Calculated properties

Q: What does r2SCAN+rVV10 give for the (110) Sm₃Au₃Bi₄ surface (I4̄3d)?
A: The surface energy σ is 1.09 J/m^2.

Task: estimate the hybrid DFT (HSE06) result for LaGeSe₃ (P2₁/c).
Answer: computed band gap 2.26 eV

Task: estimate the r2SCAN, without spin-orbit coupling, at 300 K result for tetragonal cadmium diphosphide.
Answer: electron DOS mass 1.39 m₀ and hole density-of-states effective mass 2.56 m₀

Q: What does DFT (r2SCAN) give for La₂Mg₂GeO₇ (P4̄2₁m)?
A: The ΔE_f is -2.99 eV per atom.